compound, space group, case, method, remark, result
ordered Ta0.8Nb0.2(001) slab, I4/m, 8.2 Å thick layer, r²SCAN, -, E_surf 2.62 J/m^2
Ca4PdIn(110) slab, C2/c, 14.5 Å thick layer, HSE, -, E_vac − E_F 3.29 eV
Mg4La2PtAg, Amm2, -, PET-OMat-S (machine-learned potential), -, lowest Γ-point phonon frequency excluding acoustic modes (imaginary reported as negative) 49.10 1/cm
SrCaPd2CuGe3, P1, -, HSE, -, heat of formation -0.65 eV atom⁻¹
Cd2Zn3S4Se, I-4m2, -, MACE-MPA-0 (machine-learned potential), -, heat of formation -0.72 eV atom⁻¹
TiTa3NbC4, Cm, -, HSE, doubtful: it includes the strain energy of another functional's geometry, heat of formation -0.82 eV atom⁻¹
Ba5LaO6, C2/m, "neutral vacant Ba site (Va_Ba) (site 3 of 3), 36-site supercell, all Δμ = 0 relative to the elemental phases", r2SCAN+D3(BJ)-ATM, doubtful: it includes the strain energy of another functional's geometry, formation energy 1.37 eV
Ti4NiAg, P4/mmm, -, PBEsol+DMFT, -, maximum long-time d-shell magnetic moment in the paramagnetic phase 0.117 μ_B; largest instantaneous d-shell magnetic moment 1.682 μ_B; mass enhancement m*/m 1.220
NiAg5Cu6Sn4, Pm, "neutral vacant Sn site (Va_Sn) (next to 8 Ag and 4 Cu), 32-site supercell, all Δμ = 0 relative to the elemental phases", r²SCAN, doubtful: it includes the strain energy of another functional's geometry, formation energy 0.50 eV
CdHg2Te3, P3m1, "neutral interstitial Li atom (Li_i), 36 atoms/cell", r²SCAN, -, theoretical energy gap between occupied and unoccupied states 0.000 eV
H3CdSI3, P1, "2D form, 1-layer-thick film", rVV10, -, harmonic average of the effective mass of holes over crystal directions 1.117 mₑ
Pb4Sn3S7, C2, "Ga substituting for Pb (site 3 of 4), 1 in 8", GGA-PBEsol, -, a-axis lattice constant 7.088 Å; lattice constant b 28.66 Å; unit-cell parameter c 4.086 Å; average of the 6 shortest interatomic distances from the doping site 2.790 Å; relative variation of the volume per atom -2.118 %
HNiOCl(010) slab, R3m, 6.5 Å thick layer, GGA-PBEsol, -, film thickness t from the outermost nuclear positions 5.475 Å; minimum interatomic distance 0.981 Å
La5PbSiO12, C2, -, MACE-MPA-0 (machine-learned potential), -, heat of formation -3.01 eV atom⁻¹
CoNi2Cu(11-20) slab, R-3m, 6.2 Å thick layer, HSE, doubtful: it includes the strain energy of another functional's geometry, E_surf 1.39 J/m^2
Ca2AgAuAs2, -, "(11-20) film, about 9 Å thick, with Hg for the outermost Ag", DFT-LDA, doubtful, E_vac − E_F 4.16 eV
Ge7S3Se4, Cm, "neutral Se vacancy (site 3 of 4), 42-atom cell, from the pure elements", GGA-PBEsol, -, formation energy 2.48 eV
Li2BaSrBi2, P-3m1, -, GGA-PBEsol, -, heat of formation -0.87 eV atom⁻¹
Mg3Y4Ru2(110) slab, P2/m, 10.2 Å thick layer, GGA-PBEsol, -, E_surf 1.26 J/m^2
MnNi3Ga, C2/c, "(010) surface, 12.9 Å film", r²SCAN, -, magnetic moment per atom 0.98 Bohr magnetons per atom
BaPtZn3, I4mm, -, HSEsol+SOC, -, electronic density of states near the Fermi level (within about 0.2 eV) 0.419 states/eV per atom
TaVMnOs, I4/mmm, -, MS-PBEl, -, electronic density of states near the Fermi level (within about 0.4 eV) 0.820 states/eV per atom
Zr2RuZn(110) slab, P4/mmm, 9.2 Å thick layer, HISS, -, theoretical bandgap energy 0.00 eV
Se3S, P1, -, r2SCAN+D3(BJ), doubtful, average electron effective mass 0.61 mₑ
Pr2Fe2O3Se2(100) slab, I4/mmm, 3.9 Å thick layer, GGA-PBEsol, -, electronic density of states near the Fermi level (within about 0.2 eV) 1.766 states/eV per atom; spin polarisation near the Fermi level 60.57 %; maximum site-projected spin moment 2.913 μ_B
Li2ScMnSe4, P2/m, -, r²SCAN, -, electronic density of states near the Fermi level (within about 0.4 eV) 0.211 states/eV per atom; spin polarisation near the Fermi level 95.20 %; maximum site-projected spin moment 3.955 μ_B
strontium scandate, Cmcm, "K at the Sr position (K_Sr), substitution level 1/6", GGA-PBEsol, -, theoretical widest band gap in the vicinity of the Fermi level 2.824 eV; theoretical energy gap between occupied and unoccupied states 0.000 eV
CaCu2Al2, P4/nmm, "neutral Al vacancy (5-fold site), 30-atom cell", GGA-PBEsol, -, electronic density of states near the Fermi level (within about 0.4 eV) 0.479 states/eV per atom
Hf2PdSi2(100) slab, Immm, 7.6 Å thick layer, GGA-PBEsol, -, E_vac − E_F 4.09 eV
PdAu12In6(0001) slab, R-3, 8.0 Å thick layer, optB86b-vdW, doubtful, electronic density of states near the Fermi level (within about 0.2 eV) 0.277 states/eV per atom
IrCo5, P-62m, -, N12, -, electronic density of states near the Fermi level (within about 0.4 eV) 1.330 states/eV per atom; spin polarisation near the Fermi level -16.92 %; maximum site-projected spin moment 1.638 μ_B
Mn2TiS4(110) slab, C2/m, 9.4 Å thick layer, HSE03, doubtful, E_vac − E_F 5.18 eV